DFT results

* ordered Ga₀.₅Al₀.₅As (Pmm2, orthorhombic): r2SCAN atomic volume 22.8 A^3/atom